Simulation summary

interstitial H in amorphous SnO2, charge -1, with H bonded to Sn at 1.72 Å, and 2.12 Å from the nearest O | DFT (r2SCAN) (remark: a learned potential made the glass; this method's wavenumbers just missed their lab check) | highest harmonic vibrational frequency of H 1849 cm-1 | Bader atomic charge of H -0.32 e
an O vacancy holding one H in amorphous In-Sn-Zn oxide (In:Sn:Zn = 1:1:1), charge +1, with H bonded to Sn at 1.87 Å, Zn at 2.06 Å, Sn at 2.12 Å, and 2.55 Å from the nearest O | DFT (r2SCAN) (remark: a learned potential made the glass; this method's wavenumbers just missed their lab check) | highest harmonic vibrational frequency of H 1374 cm-1 | Bader atomic charge of H -0.49 e
H interstitial in amorphous In-Ti-O (In:Ti = 5:1), H attached to In at a distance of 1.71 Å, q = -1, no O closer to H than the one at 2.27 Å | DFT (r2SCAN) (remark: a learned potential made the glass; this method's wavenumbers just missed their lab check) | highest harmonic vibrational frequency of H 1855 cm-1 | Bader atomic charge of H -0.35 e
interstitial H in amorphous In-Mg-Zn oxide (In:Mg:Zn = 3:1:2), charge -1, with H bonded to In at 1.89 Å, Mg at 2.02 Å, In at 2.15 Å, In at 2.22 Å, and 2.30 Å from the nearest O | DFT (r2SCAN) (remark: a learned potential made the glass; this method's wavenumbers just missed their lab check) | highest harmonic vibrational frequency of H 1305 cm-1 | Bader atomic charge of H -0.54 e
interstitial H in amorphous In-Si oxide (In:Si = 5:1), charge -1, with H bonded to In at 1.75 Å, In at 2.09 Å, and 2.47 Å from the nearest O | DFT (r2SCAN) (remark: a learned potential made the glass; this method's wavenumbers just missed their lab check) | highest harmonic vibrational frequency of H 1694 cm-1 | Bader atomic charge of H -0.40 e
a-In-W-Zn-O (In:W:Zn = 3:1:2) containing an H_i defect, charge state -1, H bonded to Zn (1.68 Å) and In (1.93 Å), closest O 2.74 Å away from H | DFT (r2SCAN) (remark: a learned potential made the glass; this method's wavenumbers just missed their lab check) | highest harmonic vibrational frequency of H 1466 cm-1 | Bader atomic charge of H -0.45 e
interstitial H in amorphous In-La oxide (In:La = 5:1), charge -1, with H bonded to In at 1.77 Å, In at 1.86 Å, and 2.48 Å from the nearest O | DFT (r2SCAN) (remark: a learned potential made the glass; this method's wavenumbers just missed their lab check) | highest harmonic vibrational frequency of H 1947 cm-1 | Bader atomic charge of H -0.44 e
interstitial H in amorphous Sn-Zn oxide (Sn:Zn = 1:1), charge -1, with H bonded to Sn at 1.72 Å, and 2.47 Å from the nearest O | DFT (r2SCAN) (remark: a learned potential made the glass; this method's wavenumbers just missed their lab check) | highest harmonic vibrational frequency of H 1834 cm-1 | Bader atomic charge of H -0.33 e
interstitial H in amorphous In-Si oxide (In:Si = 14:1), charge -1, with H bonded to In at 1.84 Å, In at 1.97 Å, and 2.55 Å from the nearest O | DFT (r2SCAN) (remark: a learned potential made the glass; this method's wavenumbers just missed their lab check) | highest harmonic vibrational frequency of H 1440 cm-1 | Bader atomic charge of H -0.45 e
O vacancy with one H inside, in amorphous InYO (cation ratio In:Y = 5:1), charge +1, with H bonded to In at 1.93 Å, In at 2.16 Å, In at 2.29 Å, In at 2.42 Å, and 2.49 Å from the nearest O | DFT (r2SCAN) (remark: a learned potential made the glass; this method's wavenumbers just missed their lab check) | highest harmonic vibrational frequency of H 1287 cm-1 | Bader atomic charge of H -0.52 e
interstitial H in amorphous In-Sn oxide (In:Sn = 1:1), charge -1, with H bonded to Sn at 1.76 Å, In at 2.21 Å, and 2.44 Å from the nearest O | DFT (r2SCAN) (remark: a learned potential made the glass; this method's wavenumbers just missed their lab check) | highest harmonic vibrational frequency of H 1700 cm-1 | Bader atomic charge of H -0.39 e